We ran DFT (PBEsol) on Fe1 Mn1 Ni2 in Pmmm, orthorhombic (+1.2% shear strain between [010] and [001]) (remark: not the ground state) and found that its magnetic moment is 1.21 μB/atom.
When gadolinium copper oxide in I4/mmm, tetragonal is calculated with PW91, the magnetic moment is 1.99 μB/atom.